MoNb (space group Pm3̄m, No. 221) was studied in DFT-r2SCAN, where its reflectance trough wavelength equals 530 nm and its minimum reflectance of the dip equals 53 %.
Within DFT-r2SCAN, CaCu2Au4 (space group I4/mmm) is found to have a compression modulus of 114 GPa.
Within r2SCAN+rVV10, SiSF2 (space group Pnna) is found to have a mean net atomic charge of Si from Bader analysis of 3.09 e, a mean net atomic charge of S from Bader analysis of -1.36 e and a mean net atomic charge of F from Bader analysis of -0.86 e.
Within r2SCAN+rVV10, Bi₂PbK₂ (space group C2/m, No. 12) is found to have a cell volume per atom of 38 A^3/atom.
CsKLiI3 (space group Cmcm) was studied in r2SCAN+rVV10 shifted to the HSE06 gap, where its long-wavelength index of refraction equals 1.76, its clamped-ion dielectric permittivity ε(∞) equals 3.10, its refractive index at 589 nm equals 1.80, its optical anisotropy Δn in the long-wavelength limit equals 0.004, its birefringence (λ = 589 nm) equals 0.004 and its Abbe number Vd equals 27.
CmPN₂ (space group C2/c, No. 15) was studied in DFT-r2SCAN, where its enthalpy of formation equals -1.1 eV atom⁻¹.
UCeSr₂O₆ (space group P2₁/c, No. 14) was studied in r2SCAN+U, where its mean net atomic charge of Sr from Bader analysis equals 1.61 e, its mean net atomic charge of Ce from Bader analysis equals 2.10 e, its mean net atomic charge of U from Bader analysis equals 2.77 e and its mean net atomic charge of O from Bader analysis equals -1.35 e.
Ru₂ScSiC (space group Cmcm, No. 63) was studied in DFT-r2SCAN, where its D(EF) equals 0.50 per eV per atom.
Within DFT-r2SCAN, W₃HfRb₂O₁₂ (space group R3̄m, No. 166) is found to have an electron effective mass m* of 1.50 m_e.
Within r2SCAN+rVV10, K₃WOS₄H (space group Pmn2₁, No. 31) is found to have a principal component of the electric field gradient at the tungsten site of -7.79 ×10²¹ V/m², a quadrupole asymmetry parameter for tungsten of 0.47, a principal component of the electric field gradient at the oxygen site of 0.45 ×10²¹ V/m², a quadrupole asymmetry parameter for oxygen of 0.83, a magnitude of CQ(O) of 0.279 MHz and a position of the highest-frequency peak in the oxygen NQR spectrum of 0.076 MHz.
Within DFT-r2SCAN, Hf3FeRu2 (space group P4/mmm) is found to have a compression modulus of 192 GPa.
Within r2SCAN+rVV10, tantalum diselenide (space group R3̄m, No. 166) is found to have a principal component of the electric field gradient at the tantalum site of -17.6 ×10²¹ V/m², a quadrupole asymmetry parameter for tantalum of 0.00, a magnitude of CQ(Ta) of 1352 MHz, a position of the highest-frequency peak in the tantalum NQR spectrum of 290 MHz, a principal component of the electric field gradient at the selenium site of -1.96 ×10²¹ V/m² and a quadrupole asymmetry parameter for selenium of 0.00.
Within r2SCAN+rVV10, SnN₂S₂ (space group C2/m, No. 12) is found to have a bandgap pressure coefficient αP of 19.5 meV/GPa, a theoretical ∂Eg/∂(ln V) of -0.23 eV, a theoretical direct-gap volume deformation potential aV of -0.46 eV and a bulk modulus (K) of 11.8 GPa.
Sn₃Ca₅S₁₁ (space group P1̄, No. 2) was studied in r2SCAN+rVV10, where its energy separation ΔE to the next valence band equals 0.01 eV.
Within GW (G₀W₀@r2SCAN), tellurium dioxide (space group C2/c, No. 15) is found to have a theoretical band gap Eg of 4.3 eV. When TeO2 (amorphous) is measured, the optical gap is 3.79 eV (bulk glass).
Within r2SCAN+U, weberite-type CrMgAg₂F₇ (space group Imma, No. 74) is found to have a bulk/shear modulus ratio of 2.77, a longitudinal sound velocity vL of 4.95 km/s, a vt of 2.44 km/s, a Debye-averaged speed of sound of 2.74 km/s, a TD of 347 K and a minimum lattice thermal conductivity of 0.99 W/(m K).